Computed values

DFT-PBEsol predicts that an ordered In0.5Ga0.5Sb(11-20) slab (P3m1) (4.5 Å thin film) has a mean distance to the nearest neighbour of 2.647 Å, a distance between the film's outermost nuclei of 3.022 Å and a shortest distance between two atoms of 2.604 Å.

DFT (LDA) predicts that a B31 MnP(001) slab (11.7 Å thin film) has a work function of 5.03 eV.

PET-OMat-S (machine-learned potential) gives a Bi dopant on a Te site (site 1 of 3) in Sn4Ge2Se3Te3 (Pm) (site fraction 1/6) a substitution energy of 0.98 eV.

DFT-PBE gives a Pb6SSe2Te3(010) slab (C2/m) (13.2 Å thin film) a computed smallest direct gap of 0.773 eV.

r2SCAN+SOC predicts that Sn substituting for W (site 1 of 2) in VW2N3 (Amm2) (10% Sn) has a density of states within about 0.4 eV of the Fermi level of 0.456 states/eV per atom.

DFT-PBEsol gives a Cs2IrCl6(111) slab (Fm-3m) (11.7 Å thin film) a net magnetic moment of 0.11 μB/atom.

DFT-PBEsol gives Hf3SiO8 (Immm) a mean electron effective mass of 0.78 m_e.

DFT (r2SCAN) gives a 4H-ZnS(10-10) slab (P63mc) (10.0 Å thin film) an electron affinity of 3.73 eV. Experiment gives ZnS (cubic, F-43m) an electron affinity of 3.9 eV (298 K).